r²SCAN predicts that Pd5Pu [Cmmm] has an absorption of a small sphere in water (400 to 700 nm) of 13 μm²/μm³ and an absorption of a small sphere in water (700 to 1350 nm) of 4.7 μm²/μm³.

r²SCAN predicts that NbMnNiPt [Pmmm] has an absorption of a small sphere in water (400 to 700 nm) of 8.2 μm²/μm³ and an absorption of a small sphere in water (700 to 1350 nm) of 2.9 μm²/μm³.

r²SCAN predicts that RhS2SeY4 [P2/m] has an absorption of a small sphere in water (400 to 700 nm) of 18 μm²/μm³ and an absorption of a small sphere in water (700 to 1350 nm) of 14 μm²/μm³.

r²SCAN gives Hf2NZnZr [Cmcm] an absorption of a small sphere in water (400 to 700 nm) of 17 μm²/μm³ and an absorption of a small sphere in water (700 to 1350 nm) of 6.1 μm²/μm³.

r²SCAN predicts that Mn2Ru3V [P4/mmm] has an absorption of a small sphere in water (400 to 700 nm) of 7.7 μm²/μm³ and an absorption of a small sphere in water (700 to 1350 nm) of 2.9 μm²/μm³.

r²SCAN predicts that LaPRu2Sn [P4/nmm] has an absorption of a small sphere in water (400 to 700 nm) of 17 μm²/μm³ and an absorption of a small sphere in water (700 to 1350 nm) of 4.6 μm²/μm³.

r²SCAN gives B4MnTi [P6/mmm] an absorption of a small sphere in water (400 to 700 nm) of 16 μm²/μm³ and an absorption of a small sphere in water (700 to 1350 nm) of 4.6 μm²/μm³.

r²SCAN predicts that BaIr2Sn2 [P4/nmm] has an absorption of a small sphere in water (400 to 700 nm) of 23 μm²/μm³ and an absorption of a small sphere in water (700 to 1350 nm) of 5.9 μm²/μm³.

r²SCAN gives Sc5Pd4Zn [P4/mmm] an absorption of a small sphere in water (400 to 700 nm) of 29 μm²/μm³ and an absorption of a small sphere in water (700 to 1350 nm) of 6.9 μm²/μm³.

r²SCAN gives Sc6MgCu5 [Cmmm] an absorption of a small sphere in water (400 to 700 nm) of 24 μm²/μm³ and an absorption of a small sphere in water (700 to 1350 nm) of 9.3 μm²/μm³.

r²SCAN gives Cu2GeSe4 [I-42m] an absorption of a small sphere in water (400 to 700 nm) of 12 μm²/μm³ and an absorption of a small sphere in water (700 to 1350 nm) of 27 μm²/μm³.

r²SCAN predicts that AuHfPt [P4/nmm] has an absorption of a small sphere in water (400 to 700 nm) of 7.9 μm²/μm³ and an absorption of a small sphere in water (700 to 1350 nm) of 7.5 μm²/μm³.

r²SCAN predicts that AuIn2IrLi2Mg2 [P-4m2] has an absorption of a small sphere in water (400 to 700 nm) of 32 μm²/μm³ and an absorption of a small sphere in water (700 to 1350 nm) of 3.0 μm²/μm³.

r²SCAN predicts that GaMg2Rh4Zr [P4/mmm] has an absorption of a small sphere in water (400 to 700 nm) of 14 μm²/μm³ and an absorption of a small sphere in water (700 to 1350 nm) of 5.2 μm²/μm³.

r²SCAN gives Al7Au4Mg3 [C2/m] an absorption of a small sphere in water (400 to 700 nm) of 11 μm²/μm³ and an absorption of a small sphere in water (700 to 1350 nm) of 3.1 μm²/μm³.

r²SCAN gives Y2ScP3 [P-3m1] an absorption of a small sphere in water (400 to 700 nm) of 12 μm²/μm³ and an absorption of a small sphere in water (700 to 1350 nm) of 4.1 μm²/μm³.

r²SCAN predicts that As2NiTi [Pnma] has an absorption of a small sphere in water (400 to 700 nm) of 12 μm²/μm³ and an absorption of a small sphere in water (700 to 1350 nm) of 5.2 μm²/μm³.

r²SCAN gives BLaN [Cmcm] an absorption of a small sphere in water (400 to 700 nm) of 21 μm²/μm³ and an absorption of a small sphere in water (700 to 1350 nm) of 12 μm²/μm³.

r²SCAN predicts that Ag4GeMg3 [I4/mmm] has an absorption of a small sphere in water (400 to 700 nm) of 13 μm²/μm³ and an absorption of a small sphere in water (700 to 1350 nm) of 3.9 μm²/μm³.

r²SCAN gives La3Cu9In2 [Immm] an absorption of a small sphere in water (400 to 700 nm) of 20 μm²/μm³ and an absorption of a small sphere in water (700 to 1350 nm) of 4.6 μm²/μm³.

r²SCAN predicts that Ga2Rh5Y3 [P4/mbm] has an absorption of a small sphere in water (400 to 700 nm) of 22 μm²/μm³ and an absorption of a small sphere in water (700 to 1350 nm) of 5.2 μm²/μm³.

r²SCAN predicts that La2Sn9Sr [P4/mmm] has an absorption of a small sphere in water (400 to 700 nm) of 13 μm²/μm³ and an absorption of a small sphere in water (700 to 1350 nm) of 2.4 μm²/μm³.

r²SCAN predicts that As4Hf2ScZr [P2/m] has an absorption of a small sphere in water (400 to 700 nm) of 16 μm²/μm³ and an absorption of a small sphere in water (700 to 1350 nm) of 12 μm²/μm³.

r²SCAN gives B3ReU [P63/mmc] an absorption of a small sphere in water (400 to 700 nm) of 10 μm²/μm³ and an absorption of a small sphere in water (700 to 1350 nm) of 4.0 μm²/μm³.

r²SCAN gives NbSi6V2 [C222] an absorption of a small sphere in water (400 to 700 nm) of 8.2 μm²/μm³ and an absorption of a small sphere in water (700 to 1350 nm) of 2.9 μm²/μm³.

r²SCAN gives Mg5ZrAg6 [Immm] an absorption of a small sphere in water (400 to 700 nm) of 17 μm²/μm³ and an absorption of a small sphere in water (700 to 1350 nm) of 3.4 μm²/μm³.

r²SCAN predicts that ordered Sc3GeSe1.5S0.5 [C2/m] has an absorption of a small sphere in water (400 to 700 nm) of 18 μm²/μm³ and an absorption of a small sphere in water (700 to 1350 nm) of 8.6 μm²/μm³.

r²SCAN predicts that Hf3TiAs2P2 [P3m1] has an absorption of a small sphere in water (400 to 700 nm) of 15 μm²/μm³ and an absorption of a small sphere in water (700 to 1350 nm) of 5.7 μm²/μm³.

r²SCAN gives Cu3IrSn4Sr2 [P-4m2] an absorption of a small sphere in water (400 to 700 nm) of 25 μm²/μm³ and an absorption of a small sphere in water (700 to 1350 nm) of 4.7 μm²/μm³.

r²SCAN gives Y8Ge3AsS4 [R-3m] an absorption of a small sphere in water (400 to 700 nm) of 15 μm²/μm³ and an absorption of a small sphere in water (700 to 1350 nm) of 6.3 μm²/μm³.

r²SCAN gives NiSnZr [P63mc] an absorption of a small sphere in water (400 to 700 nm) of 10 μm²/μm³ and an absorption of a small sphere in water (700 to 1350 nm) of 3.0 μm²/μm³.

r2SCAN+rVV10 predicts that Sb3Se2 [R-3m] has an absorption of a small sphere in water (400 to 700 nm) of 8.2 μm²/μm³ and an absorption of a small sphere in water (700 to 1350 nm) of 5.4 μm²/μm³.